First-principles data

4H-SiC [P63mc], Mg on Si's site next to Si on C's site, 4H polytype, charge +1, spin 1/2, on the hexagonal site of Si and the quasi-cubic site of C, about Cs symmetry, nucleus: Si with 4 C at 1.88 to 1.89 Å, 5.0 Å from the atom with the most spin, mean of 2 alike by HSE06 hybrid DFT (remark: this charge is never the stable one; the isotropic part lacks core polarization) → isotropic hyperfine constant a(²⁹Si) -14.7 MHz, axial component b of the ²⁹Si hyperfine tensor (A∥ = a + 2b) -2.44 MHz